Simulation summary

## WMoO6 (space group Pmm2)
DFT (PBEsol) results
total energy with respect to the Pmma configuration with 67% unlike-atom pairs: -2.406 meV/atom